Calculated properties

When a defect pair of Si on the Hf site and Si on the Hf site in monoclinic hafnium oxide (total magnetization (μB): 0 for q = 0, 1 for q = -1) is calculated with DD-r2SCAN (remark: one charge is never the lowest (negative U); from an extrapolated curve; such values missed their lab check), the Franck–Condon energy EFC in final charge state -1, from the ground-state geometry of initial charge state 0 is 2.92 eV. When a defect pair of a Si-on-C antisite defect and Ge on the Si site in 4H-silicon carbide (Si_h–C_k site pair, total magnetization 1 μ_B (q = +1) and 0 μ_B (q = 0)) is calculated with DD-r2SCAN (remark: the same atoms are lower as another defect; such values missed their lab check), the Franck–Condon energy EFC in final charge state +1, from the ground-state geometry of initial charge state 0 is 0.30 eV, the Huang–Rhys factor for lattice relaxation after the charge-state change 0 → +1, evaluated in charge state +1 is 4.5, the effective phonon energy ħΩ in charge state +1, along the +1/0 configuration coordinate is 57 meV, the Franck–Condon energy EFC in final charge state 0, from the ground-state geometry of initial charge state +1 is 0.36 eV, the Huang–Rhys factor for lattice relaxation after the charge-state change +1 → 0, evaluated in charge state 0 is 4.9 and the effective phonon energy ħΩ in charge state 0, along the +1/0 configuration coordinate is 65 meV. When Sb on the N site in wurtzite aluminum nitride (total magnetization (μB): 3 for q = +3, 2 for q = +2) is calculated with HISS (remark: the spin is unsure; such values missed their lab check), the Franck–Condon energy EFC in final charge state +3, from the ground-state geometry of initial charge state +2 is 0.70 eV, the Huang–Rhys factor for lattice relaxation after the charge-state change +2 → +3, evaluated in charge state +3 is 14, the effective phonon energy ħΩ in charge state +3, along the +3/+2 configuration coordinate is 41 meV, the Franck–Condon energy EFC in final charge state +2, from the ground-state geometry of initial charge state +3 is 0.76 eV, the Huang–Rhys factor for lattice relaxation after the charge-state change +3 → +2, evaluated in charge state +2 is 15 and the effective phonon energy ħΩ in charge state +2, along the +3/+2 configuration coordinate is 44 meV. We ran HISS on a defect pair of an O-site vacancy and C on the Al site in alpha-alumina (R-3c) (total spin moment of 1 μB in the -2 charge state and 0 μB in the -3 charge state, with a metastable structure in the -2 charge state) (remark: it has rearranged away from the named sites; the same atoms are lower as another defect; one charge is never the lowest (negative U); a lower electronic state was found; such values missed their lab check) and found that its Franck–Condon energy EFC in final charge state -3, from the ground-state geometry of initial charge state -2 is 5.21 eV. When Al on Ga's site next to a vacancy of Ga in InGaZnO4 (P2/m) (with its cations ordered, net spin 0 μB at charge -1 and 1 μB at charge -2, in a metastable form at charge -1) is calculated with HISS (remark: one charge is never the lowest (negative U); a lower electronic state was found; from an extrapolated curve; such values missed their lab check), the Franck–Condon energy EFC in final charge state -2, from the ground-state geometry of initial charge state -1 is 5.21 eV. We ran HSE06 on a defect pair of a substitutional Se dopant and a substitutional Ge dopant in diamond cubic silicon (Fd-3m) (total magnetization (μB): 0 for q = +2, 1 for q = +1) (remark: such values missed their lab check) and found that its Franck–Condon energy EFC in final charge state +2, from the ground-state geometry of initial charge state +1 is 0.03 eV, its Huang–Rhys factor for lattice relaxation after the charge-state change +1 → +2, evaluated in charge state +2 is 0.87, its effective phonon energy ħΩ in charge state +2, along the +2/+1 configuration coordinate is 32 meV, its Franck–Condon energy EFC in final charge state +1, from the ground-state geometry of initial charge state +2 is 0.03 eV, its Huang–Rhys factor for lattice relaxation after the charge-state change +2 → +1, evaluated in charge state +1 is 0.87 and its effective phonon energy ħΩ in charge state +1, along the +2/+1 configuration coordinate is 32 meV.